amorphous In-Ga-Zn oxide (In:Ga:Zn = 5:1:6), Zn atom (bonded to 4 O; 2.27 Å from the defect) at an O vacancy holding two H (charge +2; as one H on metal and a hydroxyl; the missing O was bonded to 1 In and 3 Zn; nearest metals Zn at 1.8 Å, In at 2.0 Å, Zn at 2.4 Å, Zn at 2.4 Å and In at 3.6 Å) | HSE06 on r2SCAN geometries (remark: such values missed their lab check; a learned potential made the glass; includes a lasting rearrangement of the glass; the sign means little, as η is near 1) | nuclear quadrupole coupling constant C_Q of ⁶⁷Zn 14.2 MHz
CHCHCHC adsorbed on Si-terminated ZrSi2(021) (axes c < a < b) | rev-vdW-DF2 | shortest C-Si distance (adsorbate C, surface Si) 1.87 Å | shortest C-Zr distance (adsorbate C, surface Zr) 2.42 Å | shortest H-Zr distance (adsorbate H, surface Zr) 2.32 Å | longest C–C bond in the adsorbed species 1.47 Å | d$_{max}$(C-H) within the adsorbate 1.11 Å
RhTaGe in Pnma, r2SCAN-optimized geometry with lattice parameters b < a < c | r2SCAN + Boltzmann transport with a constant relaxation time (remark: this method missed its lab check on Hall coefficients for a constant mean free path; the mean Hall coefficient's sign depends on the scattering that is assumed) | ordinary Hall effect (OHE) coefficient in a weak a-axis magnetic field at 295 K (negative for electrons) -8.25 ×10⁻¹⁰ m³/C | weak-field ordinary Hall coefficient at 295 K with the magnetic field along the b axis -2.63 ×10⁻¹⁰ m³/C | low-field ordinary Hall coeff. (295 K, B ∥ c, n-type negative) -38.1 ×10⁻¹⁰ m³/C | direction-averaged ordinary low-field Hall coefficient R$_{H}$ at 295 K (negative for electrons) -16.3 ×10⁻¹⁰ m³/C
SiGe oxide etching by OH⁻(aq) (cluster SiF$_{3}$-OGe(OH)$_{3}$, Si-O bond broken), 3 additional explicit H₂O, etchant at 1 mol L⁻¹, alternative pathway (associative) rather than the lowest found | ωB97M-V/C-PCM//B3LYP-D4 (remark: this method missed its lab check) | free energy of activation ΔG$_{act}$ (25 °C, max. rise from reactants or any prior minimum) 95.4 kJ/mol
diamond cubic Si, pair made of Au on a lattice site and the C interstitial, charge -2, spin 1/2, about Cs symmetry, nucleus: Si with 1 C at 1.82 Å, 3 Si at 2.34 to 2.49 Å and 1 Au at 2.52 Å, 1.82 Å from the atom with the most spin | hybrid DFT (HSE06) | net spin within the atom's Voronoi cell 0.008 electrons | N$_{s}$↑ − N$_{s}$↓ in the atom's PAW sphere -0.003 electrons | integrated p spin density inside the atomic PAW sphere -0.011 electrons | d-orbital spin population in the atom's PAW sphere 0.012 electrons
BCl$_{3}$ adsorbed on the hydroxylated (0001) surface of wurtzite ZnO with 5.6 bridging OH per nm², non-dissociative adsorption, θ = 0.92 nm⁻² | r2SCAN+rVV10 (remark: the slab has an unscreened polarization field; at best metastable, as a reacted form is lower in r2SCAN+rVV10; a bond of the surface opens) | shortest adsorbate–surface Cl–Zn distance 2.61 Å | shortest adsorbate–surface B–O distance 1.34 Å | largest change in B–Cl bond distance upon adsorption 0.306 Å
CH$_{2}$N* ⟶ CH$_{2}$* + N* at the Si-terminated (011) facet of PtSi (lattice constants b < a < c) | rev-vdW-DF2 (remark: this method missed its lab check; the surface itself rearranges; a much lower path may exist) | energy barrier for the surface reaction from the adsorbed initial state 2.38 eV
dissociation of adsorbed CH$_{3}$NH into adsorbed CH$_{2}$NH and H on Mo(321) | optB88-vdW//rev-vdW-DF2 (remark: not checked against measurements) | reaction energy relative to isolated adsorbed species, without coadsorbate interactions -0.13 eV